ordered Sc0.8In0.2N (space group I4/m)
functional: LAK
calculated bandgap: 1.51 eV

Ba2Ru4As3P (space group Amm2)
functional: SevenNet-l3i5 (machine-learned potential)
lowest zone-center optical phonon frequency (negative if imaginary): 64.11 cm-1

Cu2N2C2SO (space group Pm)
functional: rev-vdW-DF2
B_0: 14 GPa

Fe2Pt4SeS3 (space group Cm)
functional: r²SCAN+rVV10
V/N: 14.9 Å³ per atom

ordered Ge0.8Si0.2C (space group Cm), under uniaxial strain of +1% in the [010] direction
functional: WC
remark: doubtful
near-Fermi-level density of states (DOS, window half-width ≈ 0.2 eV): 0.103 states/eV per atom

WPd6Ga (space group P4/mmm), +2% biaxial strain in the (100) plane
functional: r2SCAN meta-GGA
near-Fermi-level density of states (DOS, window half-width ≈ 0.2 eV): 0.652 states/eV per atom
E_strain: 8.668 meV per atom
⟨σ_∥⟩ (tension positive): 4.495 GPa

W2Mo8AlNi (space group P-1)
functional: HISS+SOC
calculated bandgap: 0.00 eV

CdBi2S4 (space group R-3m)
functional: HSE06+D3(BJ)
V/N: 23.2 Å³ per atom